DFT results

compound  system  method  remark  result
a free-standing (101) film of 8 cation layers cut from polar orthorhombic (Pca21) HfO2  polar axis c, with 1 × (O replaced by 2 F) on each face per 36 Å² cell  r²SCAN+rVV10  the same calculation in HSE06 missed its lab check; it may have no barrier to the lower form; only metastable; the k-mesh can miss a band edge  IP (bulk VBM, P⁺ surface) 7.44 eV; ionization energy from the bulk VBM at the negative polar surface 9.79 eV
a free-standing (110) film of 8 cation layers cut from monoclinic (P21/c) Hf0.5Zr0.5O2  Hf and Zr in alternate planes, with 1 × (O replaced by NH) on each face per 38 Å² cell  HSE06 on r²SCAN+rVV10 geometries  not checked against measurements; sensitive to the arrangement of H; the k-mesh can miss a band edge  depth of the valence band maximum below the higher of the two surface vacuum levels 6.05 eV; ionization energy (IE) on the side with the lower vacuum energy 6.02 eV; electron affinity of the surface with the higher vacuum level 1.30 eV; electron affinity (EA) on the lower-vacuum-level side 1.26 eV; calculated band-gap energy (counting any surface states) 4.76 eV
a free-standing (001) film of 4 cation layers cut from monoclinic (P21/c) ZrO2  in-plane lattice relaxed, with areas as cut, bare  one-shot HSE06 on r²SCAN+rVV10 orbitals and geometries  not checked against measurements; the film left that phase as it relaxed, and what it became depends on the search; the k-mesh can miss a band edge  ionisation energy (mean of both faces) 9.14 eV; mean electron affinity of the two faces 3.18 eV; calculated band-gap energy (counting any surface states) 5.97 eV
free-standing (110) film of 3 cation layers cut from zinc blende (F-43m) AlN  indexed on a 4.4 × 4.4 × 4.4 Å cell, bare  one-shot HSE06 on r²SCAN+rVV10 orbitals and geometries  this method missed its lab check; the k-mesh can miss a band edge  average bulk-referenced IP of the two surfaces 6.86 eV